Calculated properties

At the r²SCAN+rVV10 level, an O vacancy near the interface of amorphous Al₂O₃ on one-layer MoS₂ (depth 1.5 Å in a-Al₂O₃ from interface 1, 3-fold Al-coordinated site, EF = EV(1L-MoS₂), O₂ molecule as reference) (remark: one site in one model; a charge may be bound only by the small cell; not checked against measurements) shows a formation energy, charge state +1 of 4.49 eV.
According to RPBE//rev-vdW-DF2, NH₂ on acac-precovered Mo(110) (2.3 acac/nm²) (1.75 nm² cell, acac: acetylacetonate) (remark: the same calculation in rev-vdW-DF2 missed its lab check on clean surfaces; the layer rearranges into a lower form than its reference) has a ΔEf [NH₃(g)/H₂(g) reference] of -0.43 eV.
According to optB88-vdW//rev-vdW-DF2, SiCl₃ on Rh(100) (remark: the same calculation in rev-vdW-DF2 missed its lab check; some starts fell apart, so it may be short-lived) has a formation energy E_f with respect to gaseous HCl, SiH₄ and H₂ of -4.45 eV.
At the RPBE//rev-vdW-DF2 level, adsorbed CH₂C(O)CC(CH)O on Ir(211) with preadsorbed O at 3.7 atoms/nm² (surface cell area 1.09 nm²) (remark: the same calculation in rev-vdW-DF2 missed its lab check on clean surfaces) shows a formation energy E_f with respect to gaseous CH₄, H₂O and H₂ of 9.17 eV and a shift in adsorption energy vs. the clean surface (positive if weaker) of 1.69 eV.
According to DFT-HSE06, V_O near the Al₂O₃/GaAs(001) interface (Ga-terminated GaAs) (5.9 Å into the amorphous Al2O3 from interface 2, the lower cation-terminated (001) face of GaAs against Al2O3, at a site bonded to 3 Al, Fermi level at the VBM of GaAs, against O2 molecules) (remark: one site in one model; not checked against measurements) has a formation energy, charge state +1 of 5.30 eV and a formation energy, charge state 0 of 6.17 eV.
At the HISS level, interstitial O near the interface of HfO2 on GaN(0001) (1.0 Å into the amorphous HfO2 from interface 1, the Ga face, (0001), of GaN against HfO2, bonded to 2 Ga + 1 N at charge +2, bonded to 1 Ga + 2 Hf at charge -2, Fermi level at the VBM of GaN, against O2 molecules) (remark: one site in one model; the defect moves or rebonds away from this site; not checked against measurements) shows a formation energy, charge state 0 of 0.56 eV.
According to HISS, a Ga vacancy near the interface of SiO2 on the polar faces of GaN (5.9 Å into the GaN from interface 1, the Ga face, (0001), of GaN against SiO2, at a site bonded to 4 N, Fermi level at the VBM of GaN, against α-Ga) (remark: one site in one model; the defect moves or rebonds away from this site; not converged with the cell's size; an unsure charge correction; a hybrid's energy for a metal is a doubtful reference; not checked against measurements) has a formation energy, charge state +4 of 4.29 eV and a formation energy, charge state +3 of 4.85 eV.
At the DFT-r2SCAN level, an O vacancy near the interface in HfO₂/SiO₂/Si(001) (1.7 Å into the amorphous SiO2 from interface 3, the second interface of SiO2 with HfO2, at a site bonded to 2 Si, Fermi level at the VBM of Si, against O2 molecules) (remark: one site in one model; not checked against measurements) shows a formation energy, charge state +1 of 7.15 eV and a formation energy, charge state 0 of 5.91 eV.
At the HISS level, a vacant Si site near the interface between a SiO₂ overlayer and Si₀.₇₅Ge₀.₂₅(001) constrained to the in-plane lattice of Si (7.8 Å from interface 1 toward the Si₀.₇₅Ge₀.₂₅ interior, site neighbours 1 Ge + 3 Si, Fermi level at the valence-band edge of Si₀.₇₅Ge₀.₂₅, relative to elemental Si) (remark: one site in one model; not checked against measurements) shows a formation energy, charge state +2 of 4.48 eV, a formation energy, charge state +1 of 4.19 eV, a formation energy, charge state 0 of 4.26 eV, a formation energy, charge state -1 of 4.86 eV and a formation energy, charge state -2 of 5.88 eV.
According to DFT-HSE06, V_O in a-In-Si-Zn-O (In:Si:Zn = 3:1:2) (averaged across sites, EF at the CBM, relative to half the O₂ energy) (remark: a learned potential made the glass; not checked against measurements; some of its traps are shallow in r2SCAN, and may ionise in a larger cell) has a formation energy of the defect in the 0 charge state of 3.43 eV.
At the DFT-r2SCAN level, Ga_Al near the Al₂O₃/Al₀.₂₅Ga₀.₇₅N(0001) interface (2.8 Å into the amorphous Al2O3 from interface 1, the Ga face, (0001), of Al0.25Ga0.75N against Al2O3, at a site bonded to 6 O, Fermi level at the VBM of Al0.25Ga0.75N, against α-Ga and fcc Al) (remark: one site in one model; not checked against measurements) shows a formation energy, charge state 0 of 3.28 eV.
At the DFT-HSE06 level, a single Cl-for-O substitution in an amorphous oxide with cation composition In:Ga:Zn = 1:1:2 (O site with In, Zn, Zn, In neighbours at 2.04, 2.07, 2.10, 2.17 Å in the undoped host, at EF = CBM, vs ½Cl₂ and ½O₂) (remark: a learned potential made the glass; not checked against measurements; one site in one model; includes a lasting rearrangement of the glass) shows a formation energy of the defect in the +1 charge state of 0.47 eV.
At the DFT-r2SCAN level, near-interface N_O in an a-SiO₂/a-InGaZnO₄ stack (2.5 Å into the amorphous InGaZnO4 from interface 1, at a site bonded to 1 Ga + 1 In + 1 Zn, Fermi level at the VBM of amorphous InGaZnO4, against N2 molecules and O2 molecules) (remark: one site in one model; includes a wider rearrangement of the stack; not converged with the cell's size; not checked against measurements) shows a formation energy, charge state +2 of 2.81 eV and a formation energy, charge state +1 of 4.26 eV.
At the optB88-vdW//rev-vdW-DF2 level, AlCp adsorbed on Al/Ru-terminated RuAl(110) (remark: the same calculation in rev-vdW-DF2 missed its lab check; an adsorbate's ring lies on the surface, and has nearly left its metal) shows a formation energy (against AlCp(g)) of -2.81 eV and a formation energy referenced to solid Al and gas-phase CH₄ and H₂ of 3.77 eV.
At the DFT-HSE06 level, interstitial H near the interface of SiO2 on Si(001) (model 2) (1.2 Å into the Si from interface 1, bonded to 2 Si at charge +1, bonded to 1 O at charge -1, Fermi level at the VBM of Si, against H2 molecules) (remark: one site in one model; not checked against measurements) shows a formation energy, charge state +1 of 0.27 eV and a formation energy, charge state 0 of 0.82 eV.
According to DFT-HSE06, O_i in a-In-Ga-Zn-O (In:Ga:Zn = 1:4:1) (at a site where it rests at charge 0 as a peroxide ion, with O bonded to Ga at 2.06 Å, In at 2.26 Å, Zn at 2.29 Å, and O bonded to Ga at 1.97 Å, In at 2.17 Å, Fermi level at the conduction band minimum, against ½O2) (remark: a learned potential made the glass; not checked against measurements, and a related check on crystals missed; one site in one model) has a formation energy of the defect in the -2 charge state of -1.25 eV.